Calculated properties

r²SCAN+rVV10 gives BaMnSe₂ (space group P2₁/c, No. 14) (at 300 kelvin) a κ_L along a in a single 100 nm grain of 0.90 W/(m K), a b-axis κ_ph within one 100 nm crystallite of 1.3 W/(m K) and a phonon thermal conductivity in the c direction inside one 100 nm grain of 1.3 W/(m K).
r²SCAN+U gives Mg₂MnNb₂O₈ (space group C2/c, No. 15) (at 300 kelvin) a κ_L along a in a single 100 nm grain of 2.9 W/(m K), a b-axis κ_ph within one 100 nm crystallite of 3.4 W/(m K) and a phonon thermal conductivity in the c direction inside one 100 nm grain of 4.6 W/(m K).
r2SCAN gives MgZrTeO₆ (space group P3̄1c, No. 163) (at 300 kelvin) a κ_L along a in a single 100 nm grain of 3.7 W/(m K), a b-axis κ_ph within one 100 nm crystallite of 3.7 W/(m K) and a phonon thermal conductivity in the c direction inside one 100 nm grain of 2.4 W/(m K).
r²SCAN+rVV10 predicts that Cs2S (space group Pnma) (at 300 K) has a κ_L along a in a single 100 nm grain of 0.40 W/(m K), a b-axis κ_ph within one 100 nm crystallite of 0.49 W/(m K) and a phonon thermal conductivity in the c direction inside one 100 nm grain of 0.49 W/(m K).
r²SCAN+U gives Co₂O₃ (space group Pbca, No. 61) (at 600 kelvin) a κ_L along a in a single 100 nm grain of 17 W/(m K), a b-axis κ_ph within one 100 nm crystallite of 17 W/(m K) and a phonon thermal conductivity in the c direction inside one 100 nm grain of 12 W/(m K).
r²SCAN+U+rVV10 predicts that CsVBr3 (space group P63/mmc) (at 300 K) has a κ_L along a in a single 100 nm grain of 0.48 W/(m K), a b-axis κ_ph within one 100 nm crystallite of 0.48 W/(m K) and a phonon thermal conductivity in the c direction inside one 100 nm grain of 1.9 W/(m K).
r²SCAN+rVV10 predicts that Ag₂HgGeTe₄ (space group I4̄, No. 82) (at 300 kelvin) has a κ_L along a in a single 100 nm grain of 0.39 W/(m K), a b-axis κ_ph within one 100 nm crystallite of 0.39 W/(m K) and a phonon thermal conductivity in the c direction inside one 100 nm grain of 0.28 W/(m K).
r2SCAN predicts that matlockite-type TbOCl (at 600 kelvin) has a κ_L along a in a single 100 nm grain of 3.4 W/(m K), a b-axis κ_ph within one 100 nm crystallite of 3.4 W/(m K) and a phonon thermal conductivity in the c direction inside one 100 nm grain of 0.73 W/(m K).
r²SCAN+rVV10 gives Ba₃Te₂S (space group P3̄m1, No. 164) (at 600 kelvin) a κ_L along a in a single 100 nm grain of 1.3 W/(m K), a b-axis κ_ph within one 100 nm crystallite of 1.3 W/(m K) and a phonon thermal conductivity in the c direction inside one 100 nm grain of 1.4 W/(m K).
r2SCAN gives ordered AlAs₀.₅P₀.₅ (space group I4̄2d, No. 122) (at 600 kelvin) a κ_L along a in a single 100 nm grain of 8.7 W/(m K), a b-axis κ_ph within one 100 nm crystallite of 8.7 W/(m K) and a phonon thermal conductivity in the c direction inside one 100 nm grain of 8.2 W/(m K).
r²SCAN+rVV10 gives α-TiNBr (space group Pmmn, No. 59) (at 600 kelvin) a κ_L along a in a single 100 nm grain of 6.0 W/(m K), a b-axis κ_ph within one 100 nm crystallite of 4.7 W/(m K) and a phonon thermal conductivity in the c direction inside one 100 nm grain of 0.43 W/(m K).
r²SCAN+rVV10 predicts that KNdS₂ (space group R3̄m, No. 166) (at 600 kelvin) has a κ_L along a in a single 100 nm grain of 2.1 W/(m K), a b-axis κ_ph within one 100 nm crystallite of 2.1 W/(m K) and a phonon thermal conductivity in the c direction inside one 100 nm grain of 0.87 W/(m K).
r2SCAN predicts that CaTi(BO3)2 (space group R-3) (at 300 K) has a κ_L along a in a single 100 nm grain of 7.7 W/(m K), a b-axis κ_ph within one 100 nm crystallite of 7.7 W/(m K) and a phonon thermal conductivity in the c direction inside one 100 nm grain of 4.2 W/(m K).
r²SCAN+U predicts that Ca2NiMnO6 (space group P312) (at 600 K) has a κ_L along a in a single 100 nm grain of 2.6 W/(m K), a b-axis κ_ph within one 100 nm crystallite of 2.6 W/(m K) and a phonon thermal conductivity in the c direction inside one 100 nm grain of 14 W/(m K).
r2SCAN predicts that LaSF (space group P63/mmc) (at 300 K) has a κ_L along a in a single 100 nm grain of 3.6 W/(m K), a b-axis κ_ph within one 100 nm crystallite of 3.6 W/(m K) and a phonon thermal conductivity in the c direction inside one 100 nm grain of 2.7 W/(m K).
r²SCAN+rVV10 gives SbTeI (space group C2/m, No. 12) (at 600 kelvin) a κ_L along a in a single 100 nm grain of 0.21 W/(m K), a b-axis κ_ph within one 100 nm crystallite of 1.0 W/(m K) and a phonon thermal conductivity in the c direction inside one 100 nm grain of 0.26 W/(m K).
r2SCAN predicts that LaAlO₃ (space group Imma, No. 74) (at 600 kelvin) has a κ_L along a in a single 100 nm grain of 5.5 W/(m K), a b-axis κ_ph within one 100 nm crystallite of 4.9 W/(m K) and a phonon thermal conductivity in the c direction inside one 100 nm grain of 5.2 W/(m K).
r2SCAN predicts that BaYbSi₄N₇ (space group P6₃mc, No. 186) (at 300 kelvin) has a κ_L along a in a single 100 nm grain of 5.3 W/(m K), a b-axis κ_ph within one 100 nm crystallite of 5.3 W/(m K) and a phonon thermal conductivity in the c direction inside one 100 nm grain of 5.7 W/(m K).
r2SCAN gives Ca₄HoO(BO₃)₃ (space group Cm, No. 8) (at 300 kelvin) a κ_L along a in a single 100 nm grain of 1.4 W/(m K), a b-axis κ_ph within one 100 nm crystallite of 1.3 W/(m K) and a phonon thermal conductivity in the c direction inside one 100 nm grain of 1.9 W/(m K).
r2SCAN predicts that orthorhombic perovskite NaOsO₃ (at 600 kelvin) has a κ_L along a in a single 100 nm grain of 4.0 W/(m K), a b-axis κ_ph within one 100 nm crystallite of 3.9 W/(m K) and a phonon thermal conductivity in the c direction inside one 100 nm grain of 4.0 W/(m K).
r²SCAN+U predicts that RbV(SO₄)₂ (space group R3̄, No. 148) (at 600 kelvin) has a κ_L along a in a single 100 nm grain of 1.6 W/(m K), a b-axis κ_ph within one 100 nm crystallite of 1.6 W/(m K) and a phonon thermal conductivity in the c direction inside one 100 nm grain of 0.66 W/(m K).
r2SCAN gives BaPd(PO₄)₂ (space group R3̄, No. 148) (at 600 kelvin) a κ_L along a in a single 100 nm grain of 2.6 W/(m K), a b-axis κ_ph within one 100 nm crystallite of 2.6 W/(m K) and a phonon thermal conductivity in the c direction inside one 100 nm grain of 1.3 W/(m K).
r²SCAN+rVV10 gives YPSe₂S₂ (space group P1̄, No. 2) (at 300 kelvin) a κ_L along a in a single 100 nm grain of 2.1 W/(m K), a b-axis κ_ph within one 100 nm crystallite of 1.8 W/(m K) and a phonon thermal conductivity in the c direction inside one 100 nm grain of 0.58 W/(m K).
r2SCAN predicts that Li₂SrGeS₄ (space group I4̄2m, No. 121) (at 600 kelvin) has a κ_L along a in a single 100 nm grain of 1.5 W/(m K), a b-axis κ_ph within one 100 nm crystallite of 1.5 W/(m K) and a phonon thermal conductivity in the c direction inside one 100 nm grain of 1.2 W/(m K).
r²SCAN+rVV10 predicts that gamma-PdCl₂ (at 600 kelvin) has a κ_L along a in a single 100 nm grain of 0.84 W/(m K), a b-axis κ_ph within one 100 nm crystallite of 1.6 W/(m K) and a phonon thermal conductivity in the c direction inside one 100 nm grain of 3.9 W/(m K).
r2SCAN predicts that Na3AlF6 (space group P21/c) (at 300 K) has a κ_L along a in a single 100 nm grain of 1.3 W/(m K), a b-axis κ_ph within one 100 nm crystallite of 1.4 W/(m K) and a phonon thermal conductivity in the c direction inside one 100 nm grain of 1.3 W/(m K).
r2SCAN gives CaPt3O6 (space group Cmmm) (at 300 K) a κ_L along a in a single 100 nm grain of 17 W/(m K), a b-axis κ_ph within one 100 nm crystallite of 13 W/(m K) and a phonon thermal conductivity in the c direction inside one 100 nm grain of 24 W/(m K).
r2SCAN predicts that stannite Cu₂CdGeS₄ (at 300 kelvin) has a κ_L along a in a single 100 nm grain of 2.6 W/(m K), a b-axis κ_ph within one 100 nm crystallite of 2.6 W/(m K) and a phonon thermal conductivity in the c direction inside one 100 nm grain of 1.9 W/(m K).
r2SCAN predicts that Sc₂Se₂S (space group Immm, No. 71) (at 600 kelvin) has a κ_L along a in a single 100 nm grain of 4.0 W/(m K), a b-axis κ_ph within one 100 nm crystallite of 3.7 W/(m K) and a phonon thermal conductivity in the c direction inside one 100 nm grain of 1.6 W/(m K).
r2SCAN gives AgCuAl₂S₄ (space group I4̄2m, No. 121) (at 600 kelvin) a κ_L along a in a single 100 nm grain of 1.7 W/(m K), a b-axis κ_ph within one 100 nm crystallite of 1.7 W/(m K) and a phonon thermal conductivity in the c direction inside one 100 nm grain of 0.63 W/(m K).
r²SCAN+rVV10 predicts that Y₃BiS₆ (space group R3̄, No. 148) (at 600 kelvin) has a κ_L along a in a single 100 nm grain of 1.2 W/(m K), a b-axis κ_ph within one 100 nm crystallite of 1.2 W/(m K) and a phonon thermal conductivity in the c direction inside one 100 nm grain of 1.2 W/(m K).
r2SCAN gives BaGeIrO6 (space group P312) (at 300 K) a κ_L along a in a single 100 nm grain of 4.9 W/(m K), a b-axis κ_ph within one 100 nm crystallite of 4.9 W/(m K) and a phonon thermal conductivity in the c direction inside one 100 nm grain of 2.3 W/(m K).